DFT results

TaNb3Mo2C3 (P3m1) | HSE06 | D(E) averaged from about 0.2 eV below to about 0.2 eV above E<sub>F</sub> 0.317 states/eV per atom
trigonal Hf<sub>3</sub>S<sub>2</sub>Se<sub>3</sub>Te (P3m1, no. 156), (0001) in-plane biaxial strain of -2.4% | r2SCAN | D(E) averaged from about 0.2 eV below to about 0.2 eV above E<sub>F</sub> 0.165 states/eV per atom
trigonal Co<sub>2</sub>Sn<sub>2</sub>Si (P-3m1, no. 164) | WC | D(E) averaged from about 0.2 eV below to about 0.2 eV above E<sub>F</sub> 0.626 states/eV per atom
cubic Sc<sub>2</sub>PdAg (Fm-3m, no. 225) | PBEsol | D(E) averaged from about 0.2 eV below to about 0.2 eV above E<sub>F</sub> 0.798 states/eV per atom | Fermi velocity averaged over the Fermi surface 4.762 10⁵ m/s | modulus of rigidity (Hill average) 35.37 GPa | polycrystalline Young's modulus (Hill) 95.69 GPa | C<sub>11</sub> 144.4 GPa | C<sub>12</sub> 90.23 GPa
Pd7Ga (Fm-3m) | rev-vdW-DF2 | D(E) averaged from about 0.2 eV below to about 0.2 eV above E<sub>F</sub> 1.353 states/eV per atom
tetragonal PdCu<sub>4</sub> (I4/m, no. 87) | r2SCAN+SOC | D(E) averaged from about 0.2 eV below to about 0.2 eV above E<sub>F</sub> 0.308 states/eV per atom
Cu2Sb-type MnAlGe, uniaxially strained by -1% along [001] | PBEsol+SOC | D(E) averaged from about 0.2 eV below to about 0.2 eV above E<sub>F</sub> 0.486 states/eV per atom | largest atomic spin magnetic moment 2.086 μ_B | maximum absolute m<sub>orb</sub> over all atomic sites 0.023 μ_B [measured: unstrained MnAlGe (Cu2Sb type, P4/nmm): ordered moment = 1.7 μB (for Mn, M(I) site)]
tetragonal Mg<sub>2</sub>La<sub>2</sub>Pd (I4/mmm, no. 139), (001) in-plane biaxial strain of -1.5% | HSE06 | D(E) averaged from about 0.2 eV below to about 0.2 eV above E<sub>F</sub> 0.700 states/eV per atom | ⟨σ<sub>∥</sub>⟩ (tension positive) -1.003 GPa
ZnZr (P-3m1) | PBEsol | D(E) averaged from about 0.2 eV below to about 0.2 eV above E<sub>F</sub> 0.833 states/eV per atom | Fermi velocity averaged over the Fermi surface 3.294 10⁵ m/s | directionally averaged bare plasma frequency 4.383 eV | in-plane Drude plasma frequency 4.669 eV | ħω_p,c 3.746 eV | ρ<sub>0λ</sub> averaged over transport directions 11.43 10⁻¹⁶ Ω m²
orthorhombic Ti<sub>2</sub>Cr (Cmcm, no. 63) | HSE06 | D(E) averaged from about 0.2 eV below to about 0.2 eV above E<sub>F</sub> 0.864 states/eV per atom
tetragonal PdNiIn<sub>2</sub> (P4/mmm, no. 123) | HSE06 | D(E) averaged from about 0.2 eV below to about 0.2 eV above E<sub>F</sub> 0.295 states/eV per atom | Fermi velocity averaged over the Fermi surface 10.11 10⁵ m/s
PtSe (P42/mmc) | PBEsol | D(E) averaged from about 0.2 eV below to about 0.2 eV above E<sub>F</sub> 0.175 states/eV per atom | Fermi velocity averaged over the Fermi surface 2.158 10⁵ m/s | modulus of rigidity (Hill average) 23.07 GPa | polycrystalline Young's modulus (Hill) 65.06 GPa | C<sub>11</sub> 164.1 GPa | C<sub>12</sub> 57.03 GPa
Ta2Mo3VC3 (P3m1), on the lattice of Ta2Nb3VC3 | r2SCAN+D3(BJ) | D(E) averaged from about 0.2 eV below to about 0.2 eV above E<sub>F</sub> 0.460 states/eV per atom
hexagonal Sn<sub>2</sub>CSi (P-6m2, no. 187) | r2SCAN+SOC | D(E) averaged from about 0.2 eV below to about 0.2 eV above E<sub>F</sub> 0.123 states/eV per atom
NiAs-type ScTe (P63/mmc) | SCAN+rVV10 | D(E) averaged from about 0.2 eV below to about 0.2 eV above E<sub>F</sub> 0.701 states/eV per atom | Fermi velocity averaged over the Fermi surface 3.677 10⁵ m/s
Pd2Si (P-62m) | optB86b-vdW | D(E) averaged from about 0.2 eV below to about 0.2 eV above E<sub>F</sub> 0.205 states/eV per atom